Simulation summary

Formula	Space group	Theory	Result
OsBe<sub>4</sub>Si	F-43m	r²SCAN	E<sub>f</sub> -0.35 eV/atom
AgCu2GeF8	P-1	HSE	largest absolute integrated magnetization in any Cu atomic sphere 0.43 Bohr magnetons
MnGa<sub>4</sub>	Im-3m	r²SCAN	volume scaling exponent of the magnetic moment 2.42; bulk modulus 88.6 GPa
V<sub>2</sub>IrPd	P4/mmm	r²SCAN	V spin moment magnitude (with SOC) 0.86 Bohr magnetons
Ba<sub>2</sub>SbSe<sub>3</sub>	Immm	r2SCAN+rVV10	mean Bader atomic volume of barium 28.0 Å³; mean Bader atomic volume of antimony 30.6 Å³; mean Bader atomic volume of selenium 36.2 Å³
Au<sub>2</sub>HfAl	Fm-3m	r²SCAN	CIELAB lightness 81; CIELAB red-green coordinate a* -1; colour coordinate b* 11; C*<sub>ab</sub> 11
Na<sub>2</sub>LiNpBr<sub>6</sub>	R3	r2SCAN+U	local magnetic moment on Np 3.77 Bohr magnetons
MoNi<sub>2</sub>Rh<sub>6</sub>	C2/m	r²SCAN	abs(C<sub>Q</sub>) for Ni 1.18 MHz; Ni NQR frequency ν<sub>NQR</sub> (highest line) 0.668 MHz
LaRh<sub>6</sub>Sb<sub>4</sub>	P-6m2	r²SCAN	DOS(E<sub>F</sub>) (with SOC) 0.53 per eV per atom
Cs<sub>3</sub>Ac<sub>3</sub>PuO<sub>8</sub>	R-3m	HSE	calculated band-gap energy 3.19 eV
BaAgSi2	Cmcm	r²SCAN	mean Bader atomic volume of barium 25.7 Å³; mean Bader atomic volume of silver 21.1 Å³; mean Bader atomic volume of silicon 23.2 Å³
AuCu3-type PuPt<sub>3</sub>	-	r²SCAN	Pu spin moment magnitude (with SOC) 4.01 Bohr magnetons; net spin moment with SOC 4.22 μB per formula unit